{"formula": "NbMoRu6", "sg": "P4/mmm", "case": "+3% biaxial strain in the (001) plane, other dimensions held", "xc": "PBE", "near-Fermi-level density of states (DOS, window half-width ≈ 0.2 eV) [states/eV per atom]": 1.173, "ΔE vs. the undeformed cell [meV per atom]": 44.81, "average in-plane stress (tensile positive) [GPa]": 15.94}
{"formula": "PdCo3GeSi3", "sg": "No. 146", "case": "+1% equibiaxial strain in (0001)", "xc": "PBE", "near-Fermi-level density of states (DOS, window half-width ≈ 0.2 eV) [states/eV per atom]": 0.443, "ΔE vs. the undeformed cell [meV per atom]": 2.120, "average in-plane stress (tensile positive) [GPa]": 2.770}
{"formula": "rock-salt SiC", "sg": "Fm-3m", "xc": "PBE+rVV10L", "near-Fermi-level density of states (DOS, window half-width ≈ 0.2 eV) [states/eV per atom]": 0.120}
{"formula": "ZrAgZnC2", "sg": "No. 119", "case": "-1.6% equibiaxial strain in (001)", "xc": "PBEsol", "near-Fermi-level density of states (DOS, window half-width ≈ 0.2 eV) [states/eV per atom]": 0.419, "ΔE vs. the undeformed cell [meV per atom]": 6.179, "average in-plane stress (tensile positive) [GPa]": -3.393}
{"formula": "GaAlNAs", "sg": "No. 156", "xc": "PBE", "near-Fermi-level density of states (DOS, window half-width ≈ 0.2 eV) [states/eV per atom]": 0.136, "⟨vF⟩ [10⁵ m/s]": 3.875}
{"formula": "CdPbSe2", "sg": "No. 99", "xc": "SCAN", "near-Fermi-level density of states (DOS, window half-width ≈ 0.2 eV) [states/eV per atom]": 0.127}
{"formula": "corundum-type titanium(III) oxide", "case": "+0.5% equibiaxial strain in (10-10)", "xc": "GFN1-xTB (tight binding)", "near-Fermi-level density of states (DOS, window half-width ≈ 0.2 eV) [states/eV per atom]": 1.821, "ΔE vs. the undeformed cell [meV per atom]": 0.504, "average in-plane stress (tensile positive) [GPa]": 1.067}
{"formula": "LaNiGa2", "sg": "No. 65", "xc": "PBE", "near-Fermi-level density of states (DOS, window half-width ≈ 0.2 eV) [states/eV per atom]": 0.689}
{"formula": "TaPtSe4", "sg": "No. 10", "xc": "vdW-DF-cx", "near-Fermi-level density of states (DOS, window half-width ≈ 0.2 eV) [states/eV per atom]": 0.554}
{"formula": "tantalum carbide", "sg": "No. 186", "case": "in the TaN lattice", "xc": "LAK", "near-Fermi-level density of states (DOS, window half-width ≈ 0.2 eV) [states/eV per atom]": 0.683, "⟨vF⟩ [10⁵ m/s]": 4.095}
{"formula": "CoPdNi", "sg": "No. 156", "xc": "PBE", "near-Fermi-level density of states (DOS, window half-width ≈ 0.2 eV) [states/eV per atom]": 1.177, "⟨vF⟩ [10⁵ m/s]": 3.103, "DOS spin polarization near EF [%]": -71.66, "maximum site-projected spin moment [Bohr magnetons]": 1.905}
{"formula": "HfAl", "sg": "No. 187", "case": "[1-100] axis strained by +2%, remaining dimensions unchanged", "xc": "PBE", "near-Fermi-level density of states (DOS, window half-width ≈ 0.2 eV) [states/eV per atom]": 1.120, "⟨vF⟩ [10⁵ m/s]": 3.716, "ΔE vs. the undeformed cell [meV per atom]": 2.933, "longitudinal stress in uniaxial tension (+) or compression (−) [GPa]": 2.558}
{"formula": "AgCu3Ni2Sn2", "sg": "No. 25", "case": "uniaxial strain ∥ [100]: -0.75%", "xc": "PBEsol", "near-Fermi-level density of states (DOS, window half-width ≈ 0.2 eV) [states/eV per atom]": 0.444, "ΔE vs. the undeformed cell [meV per atom]": 0.251, "longitudinal stress in uniaxial tension (+) or compression (−) [GPa]": -0.511}
{"formula": "Nb3Si", "sg": "Pm-3m", "xc": "r2SCAN", "near-Fermi-level density of states (DOS, window half-width ≈ 0.2 eV) [states/eV per atom]": 0.975}
{"formula": "HfTi3N4", "sg": "No. 221", "case": "in the Ti3CrN4 lattice", "xc": "r2SCAN", "near-Fermi-level density of states (DOS, window half-width ≈ 0.2 eV) [states/eV per atom]": 0.372}
{"formula": "HfVNb2N4", "sg": "No. 25", "case": "in the HfTiNb2N4 lattice", "xc": "optB88-vdW", "near-Fermi-level density of states (DOS, window half-width ≈ 0.2 eV) [states/eV per atom]": 0.440}
{"formula": "Re2Se3Te", "sg": "No. 156", "case": "under 4 GPa", "xc": "LDA", "near-Fermi-level density of states (DOS, window half-width ≈ 0.2 eV) [states/eV per atom]": 0.801}
{"formula": "Ti4AlC2As", "sg": "No. 187", "xc": "PBEsol", "near-Fermi-level density of states (DOS, window half-width ≈ 0.2 eV) [states/eV per atom]": 0.524}
{"formula": "Hf3V2N5", "sg": "No. 166", "case": "+3% equibiaxial strain in (0001)", "xc": "rev-vdW-DF2", "near-Fermi-level density of states (DOS, window half-width ≈ 0.2 eV) [states/eV per atom]": 0.547}
{"formula": "Co2PtNiSi4", "sg": "No. 6", "case": "+1% equibiaxial strain in (010)", "xc": "vdW-DF-C09", "near-Fermi-level density of states (DOS, window half-width ≈ 0.2 eV) [states/eV per atom]": 0.335, "ΔE vs. the undeformed cell [meV per atom]": 1.274, "average in-plane stress (tensile positive) [GPa]": 1.433}
{"formula": "Zr2CSi", "sg": "No. 59", "xc": "LDA", "near-Fermi-level density of states (DOS, window half-width ≈ 0.2 eV) [states/eV per atom]": 0.281}
{"formula": "MoN", "sg": "P63/mmc", "case": "-1.5% biaxial strain in the (0001) plane", "xc": "r2SCAN", "near-Fermi-level density of states (DOS, window half-width ≈ 0.2 eV) [states/eV per atom]": 0.362}
{"formula": "IrPtSi2", "sg": "No. 31", "case": "[010]–[100] shear strain: +1.5%", "xc": "PBE", "near-Fermi-level density of states (DOS, window half-width ≈ 0.2 eV) [states/eV per atom]": 0.129}
{"formula": "NiIn4", "sg": "No. 139", "xc": "PBEsol", "near-Fermi-level density of states (DOS, window half-width ≈ 0.2 eV) [states/eV per atom]": 0.449}